1. T-phase (P42/nmc) Hf0.5Zr0.5O2 (101) film with 6 layers of metal ions and vacuum on both sides, 3.6 × 3.6 × 5.2 Å indexing cell, Hf and Zr planes alternating, bare, 1 Hf replaced by Ca with 1 O vacancy per 45 Å², dopants in the central layers: PBEsol on r2SCAN+rVV10 geometries (remark: not checked against measurements; the doped film is only metastable; includes a rearrangement of a face) ΔE_sol per Ca, B1 CaO → m-HfO2 -0.103 eV per Ca, unsigned change in vacuum-level step relative to the undoped film 0.28 eV